bare Pd(111), ordered monolayer of the phosphonic acid C4H11O3P (R-PO(OH)2 → RPO3H* + ½ H2, R = butyl), 5.09 molecules per nm², 1 per cell by rev-vdW-DF2 (remark: r2SCAN+rVV10's magnetism here may be an artefact) => number of gauche torsions along the tails, Ng 0 per cell, average number of bonds formed with the substrate 2 per molecule, mean bonding distance between oxygen in the molecule and palladium in the surface 2.14 Å
amorphous InGaZnO4 quenched at 3 K/ps, In atom (bonded to 5 O; 3.74 Å from the defect) at an O vacancy holding one H (charge +1; as H on metal; the missing O was bonded to 1 In, 1 Ga and 1 Zn; nearest metals Zn at 1.8 Å, In at 2.0 Å, Ga at 2.5 Å, Ga at 3.3 Å and In at 3.7 Å) by HSE06 on r²SCAN geometries (remark: such values missed their lab check, which had only other elements; a learned potential made the glass) => C_Q (e²qQ/h) of ¹¹⁵In 120 MHz